Simulation summary

Calculations on Mo2 O7 Si2 [C2/m, no. 12] (double counting: following, bands: r2scan, kelvin: 600) with r2SCAN+DMFT at 600 K, paramagnetic yield a calculated energy gap of the paramagnetic state from dynamical mean-field theory of 2.5 eV, a largest long-lived local moment along one axis in paramagnetic DMFT of 2.84 Bohr magnetons and a maximum DMFT instantaneous local moment √⟨m_z²⟩ of 2.98 Bohr magnetons.
With r2SCAN, we obtain for the (101) surface of CoPd5Si2 [P-1] a surface energy γ of 1.55 J/m².
With r2SCAN, we obtain for B2 Fe2 Re1 Y1 [R-3m, no. 166] a magnetization M of 0.75 μ_B/atom.
Calculations on B1 Ba1 F5 [P21, no. 4] with G0W0@r2SCAN yield a calculated minimum direct gap minus fundamental gap from G0W0, excluding exciton binding of 0.00 eV.